Computed values

r²SCAN+rVV10 predicts that adsorbed (CH3)3Ga on a bare In0.5Ga0.5As(110) surface (coverage 0.69 per nm², reacted: split into GaC2H6 (on As) and CH3 (on Ga), 1 Ga-C bond opened) (remark: this method missed its lab check; the alloy is an ordered stand-in; other products may be lower) has an energy of reactive adsorption from the gas phase, negative for exothermic adsorption of -1.41 eV.

HSE06 gives Ni-for-W substitution in a freestanding 2H-phase WSe2 monolayer (remark: such sites, shapes and spins missed their lab check) a nearest-neighbour Ni–Se distance in charge state -1 of 2.52 Å, a q_Bader(Ni), charge state -1 of 0.63 e, a nearest-neighbour Ni–Se distance in charge state -2 of 2.30 Å and a q_Bader(Ni), charge state -2 of 0.35 e.

scalar-relativistic MP2 gives an isolated pair of neutral Ca and Pd atoms (lowest electronic state found, spin-unrestricted) (remark: unlike r2SCAN's) an excess of α over β electrons at an interatomic distance of 0.4 Å of 2 and an excess of α over β electrons at an interatomic distance of 0.45 Å of 2.

transition-state theory on ωB97M-V//r²SCAN+rVV10 gives the reaction [C2H4S2]H* + HfCl4 → [C2H4S2]HfCl3* + HCl at a full inhibitor layer of 1,2-ethanedithiol (bound by ethanedithiol + NH2* → C2H5S2* + NH3; 3.4 per nm²) on amorphous Si3N4 with 4.3 NH2 and 4.3 NH per nm² (1.16 nm² cell, gas at 10 Pa) (remark: not checked against measurements; its edge-sharing tetrahedra may be unusually reactive; one patch of a glass that a learned potential made; the reference layer relaxed to a lower form; the slab has a lower form; with estimated vibrations) a log10(r_net / s⁻¹) per site at 150 °C, competing reactions neglected of -0.9, a log10(r_net / s⁻¹) per site at 250 °C, competing reactions neglected of 0.3 and a log10(r_net / s⁻¹) per site at 350 °C, competing reactions neglected of 0.2.

ωB97M-V//ωB97X-D3(BJ) predicts that the AlH2(OH2) + H⁻ channel of DEA to gaseous AlH3(OH2) (remark: not checked against measurements) has an Eth (thermochemical, 0 K) of 3.04 eV.

r²SCAN predicts that an O atom (bonded to 3 In and 1 Zn; 3.37 Å from the defect) at an O vacancy (charge +2; the missing O was bonded to 1 In and 2 Ga; nearest metals Ga at 2.3 Å, In at 2.5 Å, Ga at 2.6 Å, In at 3.1 Å and In at 3.6 Å) in amorphous oxide with a metal composition of In:Ga:Zn = 2:1:1 (remark: not checked against measurements; a learned potential made the glass; without the cell's charged background, about 0.2 eV higher per unit of positive charge; with the core hole its sign may differ) has an initial-state O 1s binding energy relative to the average for oxygen in the defect-free film of 0.26 eV and a ΔEB(O 1s, initial state) with respect to the same site in the defect-free cell of 0.05 eV.

PBEsol (partly with r²SCAN force constants) + T-matrix and Boltzmann transport gives a P_Zn center in indium gallium zinc oxide (R3m) (ordered model, charge +3, no free-carrier scattering, 1e20 defects/cm³) (remark: the same calculation in r2SCAN missed its lab check on dopants that give free carriers; the defect's scattering is probably a little low; the real, disordered material conducts heat much less well) a ⟨τph-def⁻¹⟩ at 0.5 THz of 0.12 ns⁻¹, a ⟨τph-def⁻¹⟩ at 1 THz of 2.0 ns⁻¹, a ⟨τph-def⁻¹⟩ at 1.5 THz of 12 ns⁻¹, a ⟨τph-def⁻¹⟩ at 2 THz of 84 ns⁻¹, a ⟨τph-def⁻¹⟩ at 3 THz of 110 ns⁻¹ and a ⟨τph-def⁻¹⟩ at 4 THz of 120 ns⁻¹.

transition-state theory on HSE06-D3(BJ)//r²SCAN+rVV10 predicts that the reaction MoO2Br2 → MoOBr2(H)* + O* (in which its Mo-O bond parts, with what it took from the surface in brackets) on Si(100) (2×1) reconstructed surface with every dimer atom capped by one H (1.18 nm² cell, gas at 10 Pa) (remark: r2SCAN+rVV10 missed its lab check on sticking probabilities) has an Arrhenius activation energy at 250 °C, relative to the adsorbed state of 0.93 eV, a common logarithm of the forward reaction rate coefficient (per second, from the adsorbed state) at 250 °C of 2.9, a decadic logarithm of the reverse reaction rate constant, k in s⁻¹, at 250 °C of -7.6 and a lg of the reactive collision probability at the surface at 250 °C of -8.2.

PBEsol predicts that germanium (Fd-3m) (under a constant hydrostatic pressure of 4 GPa, in tension along [100], other stresses relaxed, stress and strain counted from the hydrostatic state) has a true tensile stress σ at ε = 15% of 14.0 GPa, a true tensile stress σ at ε = 17.5% of 15.5 GPa, a true tensile stress σ at ε = 20% of 16.6 GPa, a true tensile stress σ at ε = 22.5% of 17.1 GPa and a true tensile stress σ at ε = 25% of 16.5 GPa.

LAK on r²SCAN geometries predicts that an O atom (bonded to 1 In, 1 Ga and 1 Zn at 1.83 to 2.14 Å) in amorphous oxide with a metal composition of In:Ga:Zn = 1:1:2 (defect-free, quenched sample 5) (remark: such values missed their lab check; a learned potential made the glass) has a ¹⁷O C_Q of 4.92 MHz.

harmonic transition-state theory on optB88-vdW//rev-vdW-DF2 predicts that the surface step RuCl4* + AlH2* → AlH2Cl* + RuCl3* on the aluminum-terminated (100) face of RuAl (remark: the same calculation in rev-vdW-DF2 missed its lab check on barriers) has a common logarithm of the rate constant of the forward reaction in s⁻¹ per site, at 200 °C and unit coverages of 5.5, a common logarithm of the rate constant of the forward reaction in s⁻¹ per site, at 300 °C and unit coverages of 6.8 and a common logarithm of the rate constant of the forward reaction in s⁻¹ per site, at 400 °C and unit coverages of 7.7.

HSE06 ΔSCF on r²SCAN+rVV10 geometries predicts that a Cl atom (bonded to Si) of intact adsorbed SiH2Cl2 on am-Al2O3 with a surface F concentration of 7.2 at./nm² (coverage 0.90 per nm²) (remark: not checked against measurements; one small patch, and a learned potential made the glass; the surface is metastable, as it has a lower form) has a Cl 2p3/2 binding energy shift relative to Cl bonded to Si in gas-phase SiH2Cl2 of 0.14 eV.